Calculations on one impact of a neutral 25 eV H atom on clean (111)-oriented copper surface (θ = 0° from the surface normal, impact parameters b<sub>1</sub> = 0.71 Å and b<sub>2</sub> = 1.90 Å (both top-layer Cu), T<sub>slab</sub> = 0 K, depth = 0 at the topmost host atom, negative above) with r²SCAN molecular dynamics (remark: one trajectory, not a mean; leaves out the loss to the electrons, which may be larger) yield a nearest-neighbor distance of the projectile at t = 5.7 fs of 1.40 Å, a nearest-neighbor distance of the projectile at t = 6.6 fs of 1.27 Å, a nearest-neighbor distance of the projectile at t = 12 fs of 1.37 Å, a nearest-neighbor distance of the projectile at t = 16.8 fs of 0.91 Å, a nearest-neighbor distance of the projectile at t = 21.7 fs of 0.93 Å and a nearest-neighbor distance of the projectile at t = 23.5 fs of 0.82 Å.
Calculations on one impact of a neutral 6.8 eV Xe atom on clean (111)-oriented platinum surface (45° off normal, 0 K slab, initial line of flight 1.61 and 0.84 Å from two Pt atoms of the top layer, depth z positive into the slab from the outermost host atom) with r²SCAN molecular dynamics (remark: one trajectory, not a mean) yield a nearest-neighbor distance of the projectile at t = 1.3 fs of 4.46 Å, a nearest-neighbor distance of the projectile at t = 24 fs of 4.07 Å, a nearest-neighbor distance of the projectile at t = 44.4 fs of 3.54 Å, a nearest-neighbor distance of the projectile at t = 64.9 fs of 2.98 Å, a nearest-neighbor distance of the projectile at t = 85.6 fs of 2.46 Å and a nearest-neighbor distance of the projectile at t = 108.6 fs of 2.19 Å.
Calculations on one impact of a neutral 8 eV He atom on clean (100)-oriented tungsten surface (perpendicular impact on a slab at 0 K, lateral offsets of 0.53 Å from an uppermost W and 1.73 Å from W lying 1.5 Å below the top, depth positive below the highest host atom) with r²SCAN molecular dynamics (remark: one trajectory, not a mean) yield a nearest-neighbor distance of the projectile at t = 20.3 fs of 2.14 Å, a nearest-neighbor distance of the projectile at t = 23.9 fs of 2.78 Å, a nearest-neighbor distance of the projectile at t = 27.4 fs of 3.14 Å, a nearest-neighbor distance of the projectile at t = 30.8 fs of 3.45 Å and a nearest-neighbor distance of the projectile at t = 34.2 fs of 3.68 Å.
Calculations on one impact of a neutral 15 eV Ar atom on clean m-HfO<sub>2</sub>(-111) (normal incidence, impact parameters 0.80 Å to O (1.2 Å deep) and 1.59 Å to Hf (1.2 Å deep), slab at 0 K, depth measured from the topmost host atom, positive inward) with r²SCAN molecular dynamics (remark: one trajectory, not a mean) yield a nearest-neighbor distance of the projectile at t = 1.3 fs of 3.73 Å, a nearest-neighbor distance of the projectile at t = 8.9 fs of 3.24 Å, a nearest-neighbor distance of the projectile at t = 16.6 fs of 2.83 Å, a nearest-neighbor distance of the projectile at t = 24.3 fs of 2.32 Å, a nearest-neighbor distance of the projectile at t = 32.9 fs of 1.89 Å and a nearest-neighbor distance of the projectile at t = 41.6 fs of 1.94 Å.
Calculations on one impact of a neutral 25 eV Ar atom on (2×1)-reconstructed Si<sub>0.5</sub>Ge<sub>0.5</sub>(100) surface with every dimer atom capped by a single Cl (incident along the normal, aimed at a point 0.1 Å from the highest atom, which is Cl, on a line that passes 0.10 Å from Cl 2.0 Å above the top and 0.75 Å from Ge at the top, slab at 0 K, depths below the host's highest atom, negative above it) with r²SCAN molecular dynamics (remark: one trajectory, not a mean) yield a nearest-neighbor distance of the projectile at t = 63.9 fs of 3.56 Å and a nearest-neighbor distance of the projectile at t = 87.5 fs of 3.98 Å.
With r²SCAN molecular dynamics, we obtain for one impact of a neutral 50 eV Ar atom on amorphous SiO2 with 1.4 free OH per nm² (incident at 30° from the normal, on a line that passes 1.84 Å from O 1.0 Å below the top and 1.53 Å from O 2.8 Å below the top, slab at 0 K, depths below the host's highest atom, negative above it) (remark: one trajectory, not a mean; a learned potential made the glass) a nearest-neighbor distance of the projectile at t = 0.8 fs of 3.32 Å, a nearest-neighbor distance of the projectile at t = 5 fs of 2.80 Å, a nearest-neighbor distance of the projectile at t = 9.2 fs of 2.36 Å, a nearest-neighbor distance of the projectile at t = 13.4 fs of 2.06 Å, a nearest-neighbor distance of the projectile at t = 17.7 fs of 2.01 Å and a nearest-neighbor distance of the projectile at t = 22.1 fs of 2.24 Å.
Calculations on one impact of a neutral 25 eV Cl atom on clean (110)-oriented molybdenum surface (perpendicular impact on a slab at 0 K, lateral offsets of 0.87 Å from an uppermost Mo and 0.84 Å from Mo lying 2.1 Å below the top, depth positive below the highest host atom) with r²SCAN molecular dynamics (remark: one trajectory, not a mean) yield a nearest-neighbor distance of the projectile at t = 0.7 fs of 3.52 Å, a nearest-neighbor distance of the projectile at t = 5.9 fs of 2.91 Å, a nearest-neighbor distance of the projectile at t = 10.9 fs of 2.31 Å, a nearest-neighbor distance of the projectile at t = 16.1 fs of 1.75 Å, a nearest-neighbor distance of the projectile at t = 20.6 fs of 1.52 Å and a nearest-neighbor distance of the projectile at t = 24.3 fs of 1.68 Å.
With r²SCAN molecular dynamics, we obtain for one impact of a neutral 14 eV Ar atom on graphite(0001) (incident at 60° from the normal, on a line that passes 1.80 Å from C at the top and 0.95 Å from C at the top, slab at 0 K, depths below the host's highest atom, negative above it) (remark: one trajectory, not a mean) a nearest-neighbor distance of the projectile at t = 49.2 fs of 2.22 Å, a nearest-neighbor distance of the projectile at t = 51.1 fs of 2.21 Å, a nearest-neighbor distance of the projectile at t = 70.2 fs of 2.73 Å, a nearest-neighbor distance of the projectile at t = 89.4 fs of 2.91 Å, a nearest-neighbor distance of the projectile at t = 108.4 fs of 3.45 Å and a nearest-neighbor distance of the projectile at t = 127.5 fs of 3.74 Å.
Calculations on one impact of a neutral 15 eV Ar atom on clean (0001)-oriented ruthenium surface (arriving at 90° to the surface plane, directed at a point 0.1 Å from the center of the broadest gap among the uppermost atoms, line of approach 1.46 and 1.58 Å from two top ruthenium atoms, target at 0 K, depths beneath the host's outermost atom, negative toward the vacuum) with r²SCAN molecular dynamics (remark: one trajectory, not a mean) yield a nearest-neighbor distance of the projectile at t = 56.7 fs of 2.05 Å, a nearest-neighbor distance of the projectile at t = 76 fs of 2.73 Å, a nearest-neighbor distance of the projectile at t = 91.2 fs of 3.26 Å, a nearest-neighbor distance of the projectile at t = 105.4 fs of 3.70 Å, a nearest-neighbor distance of the projectile at t = 119.4 fs of 4.13 Å and a nearest-neighbor distance of the projectile at t = 133.4 fs of 4.60 Å.
With r²SCAN molecular dynamics, we obtain for one impact of a neutral 25 eV Ar atom on monolayer of MoS2 (incident along the normal, aimed at a point 0.1 Å from the middle of the widest gap between the top atoms, on a line that passes 1.73 Å from S at the top and 1.87 Å from S at the top, slab at 0 K, depths below the host's highest atom, negative above it) (remark: one trajectory, not a mean) a nearest-neighbor distance of the projectile at t = 1.2 fs of 3.70 Å, a nearest-neighbor distance of the projectile at t = 7.1 fs of 3.14 Å, a nearest-neighbor distance of the projectile at t = 13.1 fs of 2.63 Å, a nearest-neighbor distance of the projectile at t = 19.3 fs of 2.22 Å, a nearest-neighbor distance of the projectile at t = 26.5 fs of 2.01 Å and a nearest-neighbor distance of the projectile at t = 39.1 fs of 2.22 Å.